{"compound": "Cd5HgTe6", "space_group": "P1, #1", "system": "point defect Mn_Cd (site 4 of 5), on 1 of 10 sublattice sites", "method": "DFT-HSE06", "ΔE_sub [eV]": -0.2}
{"compound": "BaZnSn2", "space_group": "C2/c, #15", "system": "point defect Au_Zn, on 1 of 8 sublattice sites", "method": "DFT-r2SCAN", "ΔE_sub [eV]": -0.5}